{"formula": "GeBiTe2", "sg": "R-3m", "case": "Te_Ge^0 center, calculated in a cell of 28 atoms", "xc": "DFT (PBEsol)", "remark": "doubtful", "density of states within about 0.4 eV of the Fermi level [states/eV per atom]": 0.504}
{"formula": "CGe4Si7", "sg": "Cm", "case": "neutral Ge interstitial, 36-atom cell", "xc": "r2SCAN meta-GGA", "density of states within about 0.4 eV of the Fermi level [states/eV per atom]": 0.061}
{"formula": "PtCuAl3", "sg": "P-3m1", "xc": "DFT (PBE)", "density of states within about 0.4 eV of the Fermi level [states/eV per atom]": 0.192}
{"formula": "ZrSnSe2S2", "sg": "P2/m", "xc": "PBE+D3(BJ)", "remark": "doubtful", "density of states within about 0.4 eV of the Fermi level [states/eV per atom]": 0.194}